Computed values

compound & system & functional & remark & energy above the wurtzite phase [meV per formula unit] \\
\hline
rock salt-type AlN:Mg,V (8.33% Mg, 4.17% V, relative to all cations) & 0 GPa, Al42Mg4V2N48 quasirandom supercell, single configuration & PBEsol & the same calculation in r2SCAN+rVV10 missed its lab check & 174.5 \\
AlN in the flat-layer P6_3/mmc-type hexagonal structure (planarity imposed), with Ga on 16.7% and Y on 16.7% of cation sites & 0 GPa, Al32Ga8Y8N48 quasirandom supercell, single configuration & r²SCAN+rVV10 & not checked against measurements & 261.8 \\
cubic zinc-blende Al0.67Sc0.33N with 2.08% of the cations substituted by Ca and 2.08% by Si & 0 GPa, Al30Sc16SiCaN48 quasirandom supercell, single configuration & r²SCAN+rVV10 & not checked against measurements & 110.0 \\
cubic zinc-blende AlN with 8.33% of the cations substituted by Sr and 8.33% by Sn & 0 GPa, Al40Sr4Sn4N48 quasirandom supercell, single configuration & LDA & not checked against measurements & 28.5 \\
rock salt-type AlN:Ca,Ge (4.17% Ca, 4.17% Ge, relative to all cations) & 0 GPa, Al44Ca2Ge2N48 quasirandom supercell, single configuration & PBEsol & the same calculation in r2SCAN+rVV10 missed its lab check & 256.0 \\
zinc blende Zn0.67Mg0.33O with Li on 4.17% of the cation sites and compensating vacancies on 2.08% of the O sites & stress-free, one quasi-random Zn30Mg16Li2O47 cell & PBEsol & not checked against measurements & 29.3 \\
zinc blende ZnO with Ga on 12.5% of the cation sites and compensating vacancies on 6.25% of the cation sites & stress-free, one quasi-random Zn39Ga6O48 cell & r²SCAN+rVV10 & not checked against measurements & 26.2 \\
zinc blende GaN with Zn on 4.17% of the cation sites and Sn on 4.17% of the cation sites & stress-free, one quasi-random Ga44Zn2Sn2N48 cell & r²SCAN+rVV10 & not checked against measurements & 20.7 \\
layered hexagonal (held flat) GaN with Zn on 25% of the cation sites and Sn on 25% of the cation sites & stress-free, one quasi-random Ga24Zn12Sn12N48 cell & r²SCAN+rVV10 & not checked against measurements & 348.6 \\
cubic zinc-blende AlN with 8.33% of the cations substituted by Li and 16.7% by Si & 0 GPa, Al36Si8Li4N48 quasirandom supercell, single configuration & HSE06 on r²SCAN+rVV10 geometries & not checked against measurements & 90.9 \\
ZB ZnO containing yttrium dopants on 12.5% of cation sites and compensating cation vacancies at a site fraction of 6.25% & 0 GPa, Zn39Y6O48 quasirandom supercell, single configuration & r2SCAN & not checked against measurements & 12.7 \\
cubic zinc-blende GaN with 8.33% of the cations substituted by Be and 8.33% by Ti & 0 GPa, Ga40Be4Ti4N48 quasirandom supercell, single configuration & HSE06 on r²SCAN+rVV10 geometries & not checked against measurements & 7.0 \\
Ga-doped layered hexagonal Zn0.67Mg0.33O with charge-compensating cation vacancies (Ga on 4.17%, vacancies on 2.08% of cation sites), layers held flat & 0 GPa, Zn29Mg16Ga2O48 quasirandom supercell, single configuration & r²SCAN+rVV10 & not checked against measurements & 24.8 \\
layered hexagonal (held flat) BeO with Mg on 16.7% of the cation sites & stress-free, one quasi-random Be40Mg8O48 cell & r2SCAN & not checked against measurements & 238.9 \\
rock salt-type Al0.67Sc0.33N:Zn,Si (4.17% Zn, 4.17% Si, relative to all cations) & 0 GPa, Al28Sc16Si2Zn2N48 quasirandom supercell, single configuration & r²SCAN+rVV10 & this method missed its lab check & 141.6 \\
GaN in the flat-layer P6_3/mmc-type hexagonal structure (planarity imposed), with Mg on 25% and W on 8.33% of cation sites & 0 GPa, Ga32Mg12W4N48 quasirandom supercell, single configuration & LDA & not checked against measurements & 241.9 \\